First-principles data

DFT-r2SCAN run on Ca3C3Se (Cmmm) finished: electronic band gap at the r2SCAN level without SOC = 0.55 eV
DFT-HSE06 run on silver niobium oxide AgNb2O6 (P21/c) finished: calculated E_g (direct) = 1.94 eV
DFT-r2SCAN run on Y3Ag2Al9 (Immm) finished: ε_2^inter(3 eV) = 20, ε_2^inter(5 eV) = 6.5
r2SCAN with spin–orbit coupling run on C7H5Br2NS (P21/c) finished: electronic band gap at the r2SCAN+SOC level = 2.97 eV